First-principles data

α-cristobalite SiO2(101) with 4.9 single silanols per nm², reaction O-H* + SiH2(NMe2)2 → O-SiH2(NMe2)* + HNMe2 (first ligand exchange), 1.63 nm² cell
functional: rev-vdW-DF2//r2SCAN+rVV10
remark: not checked against measurements; other bonds change too
ΔE_rxn (separated reactants → separated products): -0.81 eV
relative energy of the adsorbed product state before desorption (separated reactants = 0): -1.54 eV
ΔE_des (gaseous product): 0.74 eV

reaction Cu(dmap)2* → Cu(CH3N(CH3)CH2C(CH3)O)(dmap)* + H* on Al/Cu-terminated θ-CuAl2(101), dmap: 1-dimethylamino-2-propoxide
functional: RPBE//rev-vdW-DF2
remark: this method puts whole depositions too far uphill; a bond is so stretched that an adsorbate may be little more than its pieces
reaction energy at infinite separation of the adsorbed species: 1.19 eV